Within LDA, Hf2Co (space group No. 227) is found to have a volumetric mass density of 13.65 g cm⁻³, an energy above the convex hull of competing phases of 37 meV per atom and a N(E_F) of 0.88 per eV per atom.
Ti3Co2Ga3 (space group No. 189) was studied in r2SCAN, where its largest atomic magnetic moment equals 0.90 μ_B, its J_s equals 0.00 T, its absolute spin polarisation at the Fermi level equals 0.00 % and its FM stabilisation energy against the most favourable competing order equals -31 meV per magnetic atom.